{"compound": "UBi2O6", "space_group": "P-3m1", "system": "(11-20) surface, 7.8 Å film", "method": "HSE", "ionization potential (IP) [eV]": 5.95}
{"compound": "CuTeSeCl", "space_group": "P2_1/c, no. 14", "system": "nanosheet, 3 layers thick", "method": "r2SCAN+D3(BJ)", "ionization potential (IP) [eV]": 5.41}